First-principles data

Formula; Symmetry; Method; First-shell ⟨d⟩ at the Zn site [Å]
Zn3In2GeO8; Cm; DFT-PBEsol; 2.007
ZnGeO3; Cm; DFT-PBE; 2.096